Relaxed structures from a DFT study of these cases:
- rutile TiO2 with 1 Ga for Ti and 1 Sb for Ti in 16 formula units; lowest arrangement found, stress-free
- anatase TiO2 with 1 Ga for Ti and 1 Sb for Ti in 16 formula units; lowest arrangement found, stress-free
- α-PbO2-type TiO2 with 1 Ga for Ti and 1 Sb for Ti in 16 formula units; lowest arrangement found, stress-free

They can include metastable forms, forms that only their symmetry keeps from distorting, and reference structures, such as a clean host or a free molecule. Many lattices were held, and may come from another functional. Learned potentials proposed many of the starting structures, and made any amorphous part.

A crystal, started in the rutile structure (GaTi14SbO32), loosely relaxed in PBEsol with the lattice free:
{"group": "Fmm2", "cell": {"a": 12.991, "b": 13.024, "c": 11.818}, "sites": [["Ga", "4a", 0, 0, 0.8743], ["O", "8c", 0, 0.0986, 0.5017], ["O", "8c", 0, 0.0986, 0.2467], ["O", "8c", 0, 0.0993, 0.001], ["O", "8c", 0, 0.0993, 0.7475], ["O", "8d", 0.1525, 0, 0.1246], ["O", "8d", 0.1526, 0, 0.6238], ["O", "8d", 0.1528, 0, 0.8742], ["O", "8d", 0.1535, 0, 0.3742], ["O", "16e", 0.0975, 0.2494, 0.3743], ["O", "16e", 0.0978, 0.25, 0.6243], ["O", "16e", 0.2493, 0.1523, 0.9992], ["O", "16e", 0.2493, 0.1523, 0.7493], ["Sb", "4a", 0, 0, 0.3742], ["Ti", "4a", 0, 0, 0.1159], ["Ti", "4a", 0, 0, 0.6327], ["Ti", "8b", 0.25, 0.25, 0.1272], ["Ti", "8b", 0.25, 0.25, 0.3772], ["Ti", "8c", 0, 0.2479, 0.7509], ["Ti", "8c", 0, 0.2479, 0.0011], ["Ti", "8d", 0.245, 0, 0.7488], ["Ti", "8d", 0.2451, 0, 0.0008]]}

A crystal, started in the rutile structure (GaTi14SbO32), loosely relaxed in PBEsol with the lattice free:
{"group": "Cm", "cell": {"a": 11.838, "b": 13.026, "c": 8.792, "beta": 132.3}, "sites": [["Ga", "2a", 0.4995, 0.5, 0.0001], ["O", "2a", 0.0243, 0.5, 0.8021], ["O", "2a", 0.0255, 0, 0.8001], ["O", "2a", 0.2198, 0.5, 0.1915], ["O", "2a", 0.225, 0, 0.1969], ["O", "2a", 0.2727, 0.5, 0.8007], ["O", "2a", 0.2745, 0, 0.8016], ["O", "2a", 0.4682, 0.5, 0.1924], ["O", "2a", 0.4694, 0, 0.1912], ["O", "4b", 0.0256, 0.2496, 0.3033], ["O", "4b", 0.2198, 0.249, 0.6913], ["O", "4b", 0.2464, 0.3475, 0.9954], ["O", "4b", 0.2476, 0.4027, 0.4988], ["O", "4b", 0.2477, 0.152, 0.9987], ["O", "4b", 0.25, 0.0988, 0.4966], ["O", "4b", 0.2756, 0.2503, 0.303], ["O", "4b", 0.4698, 0.2501, 0.6915], ["O", "4b", 0.4949, 0.401, 0.4965], ["O", "4b", 0.4974, 0.3468, 0.9964], ["O", "4b", 0.4977, 0.1523, 0.9988], ["O", "4b", 0.4988, 0.0977, 0.4983], ["Sb", "2a", 0.122, 0, 0.4955], ["Ti", "2a", 0.0037, 0.5, 0.0051], ["Ti", "2a", 0.134, 0.5, 0.5176], ["Ti", "2a", 0.2419, 0.5, 0.9977], ["Ti", "2a", 0.2564, 0, 0.0102], ["Ti", "2a", 0.3761, 0.5, 0.519], ["Ti", "2a", 0.3784, 0, 0.49], ["Ti", "4b", 0.0026, 0.2492, 0.4975], ["Ti", "4b", 0.1282, 0.248, 0.9974], ["Ti", "4b", 0.2525, 0.2491, 0.497], ["Ti", "4b", 0.3794, 0.2522, 0.9973]]}

A crystal, started in the rutile structure (GaTi14SbO32), relaxed in PBEsol with the lattice free:
{"group": "Fmm2", "cell": {"a": 13.0, "b": 13.02, "c": 11.81}, "sites": [["Ga", "4a", 0, 0, 0.9968], ["O", "8c", 0, 0.0975, 0.6249], ["O", "8c", 0, 0.099, 0.3773], ["O", "8c", 0, 0.0991, 0.1231], ["O", "8c", 0, 0.0992, 0.8715], ["O", "8d", 0.1524, 0, 0.7494], ["O", "8d", 0.1524, 0, 0.499], ["O", "8d", 0.1534, 0, 0.2493], ["O", "8d", 0.1536, 0, 0.9999], ["O", "16e", 0.0975, 0.2495, 0.9995], ["O", "16e", 0.0976, 0.2489, 0.2489], ["O", "16e", 0.2487, 0.1524, 0.6242], ["O", "16e", 0.2493, 0.1524, 0.8742], ["Sb", "4a", 0, 0, 0.2505], ["Ti", "4a", 0, 0, 0.5086], ["Ti", "4a", 0, 0, 0.7532], ["Ti", "8b", 0.25, 0.25, 0.0007], ["Ti", "8b", 0.25, 0.25, 0.2506], ["Ti", "8c", 0, 0.2468, 0.875], ["Ti", "8c", 0, 0.2479, 0.1247], ["Ti", "8d", 0.2452, 0, 0.8754], ["Ti", "8d", 0.2481, 0, 0.6211]]}

A crystal, started in the rutile structure (GaTi14SbO32), relaxed in r2SCAN+rVV10 with the lattice free:
{"group": "Fmm2", "cell": {"a": 12.971, "b": 12.988, "c": 11.847}, "sites": [["Ga", "4a", 0, 0, 0.9975], ["O", "8c", 0, 0.0976, 0.625], ["O", "8c", 0, 0.0988, 0.3765], ["O", "8c", 0, 0.0988, 0.1238], ["O", "8c", 0, 0.0989, 0.8723], ["O", "8d", 0.1524, 0, 0.7495], ["O", "8d", 0.1524, 0, 0.4993], ["O", "8d", 0.1528, 0, 0.2494], ["O", "8d", 0.1532, 0, 0.9999], ["O", "16e", 0.0976, 0.2496, 0.9996], ["O", "16e", 0.0977, 0.2491, 0.249], ["O", "16e", 0.249, 0.1523, 0.6244], ["O", "16e", 0.2494, 0.1523, 0.8744], ["Sb", "4a", 0, 0, 0.2504], ["Ti", "4a", 0, 0, 0.5078], ["Ti", "4a", 0, 0, 0.7532], ["Ti", "8b", 0.25, 0.25, 0.2495], ["Ti", "8b", 0.25, 0.25, 0.4995], ["Ti", "8c", 0, 0.2464, 0.8745], ["Ti", "8c", 0, 0.2481, 0.1243], ["Ti", "8d", 0.2451, 0, 0.8758], ["Ti", "8d", 0.2485, 0, 0.6215]]}

A crystal, started in the rutile structure (GaTi14SbO32), relaxed in LDA with the lattice free:
{"group": "Fmm2", "cell": {"a": 12.884, "b": 12.904, "c": 11.729}, "sites": [["Ga", "4a", 0, 0, 0.9969], ["O", "8c", 0, 0.0978, 0.6252], ["O", "8c", 0, 0.0992, 0.3775], ["O", "8c", 0, 0.0993, 0.1231], ["O", "8c", 0, 0.0993, 0.872], ["O", "8d", 0.1521, 0, 0.7494], ["O", "8d", 0.1522, 0, 0.4987], ["O", "8d", 0.1531, 0, 0.0003], ["O", "8d", 0.1534, 0, 0.2495], ["O", "16e", 0.0978, 0.2496, 0.9996], ["O", "16e", 0.0978, 0.2487, 0.2491], ["O", "16e", 0.2486, 0.1522, 0.6244], ["O", "16e", 0.2492, 0.1522, 0.8744], ["Sb", "4a", 0, 0, 0.2505], ["Ti", "4a", 0, 0, 0.5082], ["Ti", "4a", 0, 0, 0.7531], ["Ti", "8b", 0.25, 0.25, 0.2495], ["Ti", "8b", 0.25, 0.25, 0.4996], ["Ti", "8c", 0, 0.2467, 0.8745], ["Ti", "8c", 0, 0.2481, 0.1242], ["Ti", "8d", 0.245, 0, 0.8758], ["Ti", "8d", 0.2481, 0, 0.6215]]}

A crystal, started in the columbite structure (1 Ga, 32 O, 1 Sb and 14 Ti atoms), loosely relaxed in PBEsol with the lattice free:
48
Lattice="4.55 5.5131 0.0049 4.5401 -5.505 0.0027 -0.0082 -0.0019 -9.7992" pbc="T T T"
O 3.304 -3.416 -9.397
O 3.489 -0.66 -9.398
O 8.051 -0.639 -9.399
O 3.299 2.098 -9.395
Ti 4.503 -4.585 -8.587
Ti 6.758 -1.728 -8.634
Ti 4.549 0.983 -8.586
Ti 2.311 -1.81 -8.49
O 5.741 -3.394 -7.769
O 5.572 -0.649 -7.764
O 1.025 -0.653 -7.724
O 5.778 2.1 -7.737
O 3.493 0.619 -6.966
O 3.313 3.401 -6.968
O 3.283 -2.14 -6.945
O 8.045 0.64 -6.941
Ga 4.543 -0.902 -6.111
Ti 6.838 1.801 -6.118
Sb 2.261 1.884 -6.11
Ti 4.571 4.564 -6.1
O 1.026 0.606 -5.266
O 5.599 0.662 -5.264
O 5.77 3.406 -5.282
O 5.785 -2.128 -5.233
O 3.299 -3.406 -4.482
O 3.498 -0.651 -4.468
O 8.056 -0.641 -4.476
O 3.331 2.11 -4.454
Ti 2.3 -1.776 -3.704
Ti 4.603 0.944 -3.653
Ti 4.522 -4.53 -3.613
Ti 6.829 -1.742 -3.601
O 5.774 -3.406 -2.817
O 1.037 -0.658 -2.831
O 5.579 -0.638 -2.818
O 5.775 2.094 -2.817
O 3.305 -2.106 -2.046
O 3.508 0.638 -2.03
O 8.044 0.659 -2.033
O 3.32 3.394 -2.033
Ti 4.482 -0.964 -1.205
Ti 2.282 1.776 -1.214
Ti 6.805 1.804 -1.202
Ti 4.608 4.523 -1.216
O 5.764 -2.103 -0.398
O 1.041 0.635 -0.391
O 5.59 0.648 -0.378
O 5.789 3.398 -0.382

A crystal, started in the columbite structure (1 Ga, 32 O, 1 Sb and 14 Ti atoms), loosely relaxed in PBEsol with the lattice free:
48
Lattice="4.5461 5.5098 0.0044 4.5448 -5.5087 0.0057 -0.011 0.0012 -9.7995" pbc="T T T"
O 3.291 -3.419 -9.397
O 3.483 -0.651 -9.41
O 8.041 -0.653 -9.386
O 3.312 2.104 -9.368
Ti 4.518 -4.531 -8.527
Ti 2.302 -1.805 -8.535
Ti 6.821 -1.735 -8.471
Ti 4.558 0.943 -8.537
O 5.561 -0.641 -7.75
O 5.762 -3.397 -7.736
O 1.02 -0.653 -7.741
O 5.761 2.101 -7.735
O 3.266 -2.134 -6.965
O 3.474 0.66 -6.953
O 8.035 0.643 -6.939
O 3.312 3.406 -6.941
Ga 4.499 -0.906 -6.115
Ti 2.244 1.784 -6.107
Ti 6.829 1.822 -6.124
Ti 4.584 4.545 -6.124
O 5.773 -2.126 -5.292
O 1.019 0.633 -5.296
O 5.59 0.665 -5.279
O 5.766 3.408 -5.272
O 3.298 -3.403 -4.491
O 3.483 -0.654 -4.47
O 8.047 -0.637 -4.496
O 3.29 2.11 -4.495
Ti 6.742 -1.761 -3.779
Ti 4.475 -4.592 -3.675
Ti 2.292 -1.77 -3.67
Ti 4.567 0.985 -3.713
O 5.741 -3.403 -2.866
O 1.026 -0.652 -2.826
O 5.567 -0.651 -2.837
O 5.769 2.086 -2.83
O 3.5 0.609 -2.06
O 3.308 3.394 -2.065
O 3.306 -2.111 -2.037
O 8.036 0.649 -2.044
Ti 4.505 -0.945 -1.233
Ti 6.795 1.784 -1.211
Sb 2.264 1.884 -1.224
Ti 4.576 4.538 -1.198
O 5.764 -2.111 -0.364
O 1.027 0.613 -0.376
O 5.579 0.641 -0.377
O 5.772 3.389 -0.396

A crystal, started in the columbite structure (GaTi14SbO32), loosely relaxed in PBEsol with the lattice free:
{"group": "C2", "cell": {"a": 9.093, "b": 11.014, "c": 9.801, "beta": 90.02}, "sites": [["Ga", "2a", 0, 0.0813, 0], ["O", "4c", 0.1129, 0.5572, 0.1652], ["O", "4c", 0.1139, 0.0588, 0.6654], ["O", "4c", 0.1143, 0.4408, 0.4132], ["O", "4c", 0.1144, 0.9414, 0.4159], ["O", "4c", 0.1147, 0.0583, 0.1675], ["O", "4c", 0.1151, 0.441, 0.9165], ["O", "4c", 0.1153, 0.9389, 0.9133], ["O", "4c", 0.117, 0.5578, 0.6685], ["O", "4c", 0.1347, 0.191, 0.415], ["O", "4c", 0.1351, 0.6908, 0.9155], ["O", "4c", 0.1352, 0.8088, 0.1657], ["O", "4c", 0.1357, 0.8093, 0.6634], ["O", "4c", 0.1362, 0.3089, 0.6655], ["O", "4c", 0.1363, 0.3069, 0.1649], ["O", "4c", 0.1365, 0.6942, 0.4142], ["O", "4c", 0.1381, 0.1924, 0.9146], ["Sb", "2b", 0, 0.5794, 0.5], ["Ti", "2a", 0, 0.5883, 0], ["Ti", "2b", 0, 0.0882, 0.5], ["Ti", "4c", 0.0023, 0.912, 0.7486], ["Ti", "4c", 0.0027, 0.4083, 0.7589], ["Ti", "4c", 0.2426, 0.1625, 0.2467], ["Ti", "4c", 0.2446, 0.1608, 0.7577], ["Ti", "4c", 0.2454, 0.8346, 0.0022], ["Ti", "4c", 0.246, 0.8348, 0.4976]]}

A crystal, started in the columbite structure (1 Ga, 32 O, 1 Sb and 14 Ti atoms), loosely relaxed in PBEsol with the lattice free:
48
Lattice="4.5463 5.5108 0.0032 4.5454 -5.5101 0.0041 -0.0079 0.0008 -9.8008" pbc="T T T"
O 3.282 -3.352 -9.411
O 3.505 -0.603 -9.406
O 8.027 -0.634 -9.411
O 3.299 2.145 -9.417
Ti 4.571 1.045 -8.659
Ga 4.533 -4.579 -8.557
Ti 2.271 -1.752 -8.622
Ti 6.835 -1.806 -8.575
O 5.593 -0.606 -7.772
O 5.792 -3.35 -7.721
O 1.042 -0.641 -7.735
O 5.773 2.131 -7.742
O 3.302 -2.109 -6.961
O 3.496 0.678 -6.975
O 3.308 3.434 -6.954
O 8.037 0.673 -6.914
Ti 6.864 1.825 -6.153
Ti 2.191 1.855 -6.158
Sb 4.531 -0.827 -6.114
Ti 4.556 4.56 -6.132
O 5.771 -2.101 -5.273
O 1.036 0.675 -5.296
O 5.578 0.685 -5.264
O 5.769 3.446 -5.277
O 3.307 -3.375 -4.509
O 3.474 -0.61 -4.461
O 8.048 -0.618 -4.493
O 3.294 2.149 -4.484
Ti 4.535 -4.511 -3.691
Ti 2.21 -1.792 -3.648
Ti 6.844 -1.746 -3.639
Ti 4.499 1.068 -3.589
O 5.763 -3.38 -2.838
O 1.032 -0.616 -2.84
O 5.577 -0.615 -2.84
O 5.78 2.157 -2.837
O 3.311 -2.072 -2.051
O 8.052 0.683 -2.056
O 3.311 3.448 -2.055
O 3.494 0.684 -2.038
Ti 4.555 -0.94 -1.233
Ti 2.193 1.811 -1.215
Ti 6.904 1.842 -1.174
Ti 4.528 4.582 -1.213
O 5.776 -2.082 -0.4
O 1.032 0.681 -0.409
O 5.589 0.679 -0.404
O 5.775 3.442 -0.397

A crystal, started in the columbite structure (1 Ga, 32 O, 1 Sb and 14 Ti atoms), loosely relaxed in PBEsol with the lattice free:
48
Lattice="4.5449 5.5104 0.0023 4.546 -5.5114 0.0042 -0.0071 0.0017 -9.7941" pbc="T T T"
O 3.319 -3.398 -9.37
O 3.508 -0.651 -9.383
O 8.041 -0.658 -9.403
O 3.304 2.098 -9.384
Ti 6.801 -1.798 -8.579
Ti 4.6 -4.55 -8.539
Ti 2.307 -1.746 -8.483
Ti 4.524 0.984 -8.525
O 5.774 -3.4 -7.735
O 5.582 -0.653 -7.728
O 1.027 -0.634 -7.734
O 5.776 2.112 -7.736
O 3.306 3.413 -6.957
O 3.32 -2.098 -6.942
O 8.051 0.642 -6.938
O 3.497 0.653 -6.943
Ti 4.582 -0.965 -6.104
Ti 2.32 1.808 -6.06
Ti 6.795 1.758 -6.101
Ti 4.49 4.561 -6.114
O 5.786 -2.103 -5.28
O 5.587 0.642 -5.317
O 1.039 0.65 -5.291
O 5.764 3.404 -5.307
O 3.313 -3.401 -4.508
O 3.499 -0.654 -4.51
O 8.05 -0.645 -4.495
O 3.29 2.129 -4.506
Ti 4.564 -4.521 -3.708
Ti 2.218 -1.753 -3.748
Ti 6.843 -1.82 -3.653
Ga 4.538 0.892 -3.667
O 5.763 2.152 -2.869
O 5.778 -3.413 -2.833
O 5.602 -0.668 -2.813
O 1.025 -0.634 -2.845
O 3.314 -2.111 -2.07
O 8.059 0.614 -2.056
O 3.502 0.641 -2.016
O 3.314 3.394 -2.035
Ti 4.582 -0.959 -1.217
Ti 2.303 1.757 -1.237
Sb 6.8 1.88 -1.233
Ti 4.516 4.572 -1.223
O 5.776 -2.106 -0.384
O 1.042 0.644 -0.382
O 5.584 0.61 -0.363
O 5.776 3.406 -0.361

A crystal, started in the columbite structure (1 Ga, 32 O, 1 Sb and 14 Ti atoms), relaxed in PBEsol with the lattice free:
48
Lattice="4.5513 5.5171 -0.0008 4.5345 -5.5032 0.0021 -0.0014 0.0026 -9.7987" pbc="T T T"
O 3.289 -3.406 -9.398
O 3.491 -0.653 -9.423
O 8.075 -0.617 -9.413
O 3.349 2.104 -9.368
Ti 2.26 -1.801 -8.6
Ti 4.491 -4.548 -8.541
Ga 6.832 -1.824 -8.524
Ti 4.621 0.903 -8.534
O 5.753 -3.424 -7.725
O 1.039 -0.669 -7.742
O 5.553 -0.625 -7.729
O 5.782 2.113 -7.74
O 3.297 -2.112 -6.959
O 3.509 0.639 -6.94
O 8.041 0.65 -6.94
O 3.323 3.401 -6.906
Ti 4.516 -0.96 -6.164
Ti 4.552 4.519 -6.159
Ti 2.255 1.772 -6.136
Ti 6.82 1.816 -6.111
O 5.757 -2.102 -5.296
O 1.04 0.65 -5.294
O 5.593 0.66 -5.29
O 5.786 3.408 -5.287
O 3.306 -3.41 -4.503
O 3.502 -0.648 -4.506
O 8.048 -0.631 -4.503
O 3.305 2.113 -4.499
Ti 6.782 -1.741 -3.756
Ti 4.514 -4.578 -3.694
Ti 2.263 -1.765 -3.668
Ti 4.554 0.981 -3.723
O 5.753 -3.395 -2.868
O 5.574 -0.649 -2.851
O 1.038 -0.647 -2.846
O 5.778 2.1 -2.85
O 3.309 -2.109 -2.053
O 3.509 0.618 -2.071
O 8.045 0.662 -2.062
O 3.318 3.405 -2.076
Ti 4.509 -0.948 -1.236
Ti 6.8 1.795 -1.235
Sb 2.283 1.888 -1.211
Ti 4.532 4.592 -1.168
O 5.758 -2.102 -0.385
O 1.039 0.616 -0.381
O 5.588 0.646 -0.395
O 5.786 3.402 -0.409

A crystal, started in the columbite structure (1 Ga, 32 O, 1 Sb and 14 Ti atoms), loosely relaxed in r2SCAN+rVV10 with the lattice free:
48
Lattice="4.5445 5.5141 -0.0003 4.5298 -5.5018 0.0021 -0.0018 0.0021 -9.8057" pbc="T T T"
O 3.29 -3.402 -9.408
O 3.486 -0.651 -9.428
O 8.057 -0.618 -9.42
O 3.34 2.104 -9.381
Ti 2.258 -1.799 -8.603
Ti 4.486 -4.546 -8.549
Ga 6.82 -1.824 -8.534
Ti 4.611 0.907 -8.543
O 5.745 -3.415 -7.734
O 1.041 -0.662 -7.746
O 5.552 -0.624 -7.735
O 5.77 2.115 -7.743
O 3.297 -2.115 -6.965
O 3.5 0.635 -6.949
O 8.027 0.646 -6.948
O 3.318 3.396 -6.92
Ti 4.515 -0.961 -6.17
Ti 4.542 4.515 -6.164
Ti 2.251 1.773 -6.145
Ti 6.811 1.812 -6.113
O 5.748 -2.106 -5.296
O 1.042 0.645 -5.296
O 5.588 0.654 -5.291
O 5.774 3.401 -5.29
O 3.307 -3.406 -4.507
O 3.494 -0.644 -4.51
O 8.034 -0.63 -4.508
O 3.303 2.114 -4.504
Ti 6.775 -1.745 -3.754
Ti 4.513 -4.576 -3.697
Ti 2.26 -1.764 -3.671
Ti 4.544 0.978 -3.722
O 5.747 -3.395 -2.859
O 1.038 -0.645 -2.846
O 5.571 -0.647 -2.85
O 5.766 2.102 -2.849
O 3.308 -2.111 -2.056
O 3.496 0.62 -2.068
O 8.031 0.654 -2.065
O 3.313 3.393 -2.071
Ti 4.507 -0.951 -1.234
Ti 6.792 1.792 -1.237
Sb 2.279 1.886 -1.209
Ti 4.524 4.586 -1.166
O 5.754 -2.111 -0.387
O 1.044 0.619 -0.384
O 5.583 0.641 -0.394
O 5.773 3.397 -0.405

A crystal, started in the columbite structure (1 Ga, 32 O, 1 Sb and 14 Ti atoms), loosely relaxed in LDA with the lattice free:
48
Lattice="4.5143 5.4643 -0.001 4.4991 -5.4517 0.0021 -0.0012 0.0028 -9.7279" pbc="T T T"
O 3.462 -0.64 -9.353
O 3.263 -3.371 -9.33
O 8.006 -0.612 -9.342
O 3.323 2.088 -9.298
Ti 4.456 -4.513 -8.477
Ti 2.242 -1.79 -8.537
Ga 6.779 -1.808 -8.461
Ti 4.579 0.89 -8.475
O 5.709 -3.389 -7.674
O 1.03 -0.658 -7.688
O 5.514 -0.621 -7.675
O 5.735 2.097 -7.685
O 3.27 -2.094 -6.909
O 3.482 0.63 -6.89
O 7.977 0.64 -6.886
O 3.293 3.366 -6.855
Ti 4.483 -0.946 -6.118
Ti 2.237 1.761 -6.093
Ti 6.765 1.806 -6.069
Ti 4.516 4.483 -6.113
O 5.709 -2.09 -5.26
O 1.031 0.639 -5.257
O 5.549 0.647 -5.255
O 5.739 3.372 -5.249
O 3.278 -3.374 -4.468
O 3.476 -0.641 -4.472
O 7.985 -0.624 -4.471
O 3.276 2.095 -4.466
Ti 4.48 -4.539 -3.667
Ti 6.729 -1.732 -3.73
Ti 4.518 0.962 -3.696
Ti 2.247 -1.758 -3.639
O 5.707 -3.36 -2.848
O 1.029 -0.637 -2.823
O 5.528 -0.64 -2.831
O 5.732 2.083 -2.832
O 3.48 0.61 -2.057
O 3.291 3.372 -2.064
O 3.283 -2.093 -2.036
O 7.981 0.651 -2.047
Ti 4.479 -0.933 -1.224
Ti 6.747 1.785 -1.225
Sb 2.264 1.869 -1.201
Ti 4.493 4.552 -1.164
O 5.715 -2.081 -0.379
O 1.029 0.609 -0.378
O 5.542 0.636 -0.395
O 5.738 3.367 -0.409
